Computed values

1. Zr3NiO in Cmcm, -1% biaxial strain in the (001) plane: r2SCAN lowest optical phonon at the zone centre (negative if imaginary) 90.16 cm⁻¹